Simulation summary

## titanium disilicide (space group Cmcm, #63), He_i migration
PBEsol on rescaled r2SCAN geometries results
remark: not checked against measurements; the barrier within one plane is at rougher settings; reaching this path from the most stable site may cost more
migration barrier for diffusion within the (010) plane (without zero-point energy): 1.13 eV
migration barrier for diffusion within the (010) plane (with zero-point energy from r2SCAN): 1.09 eV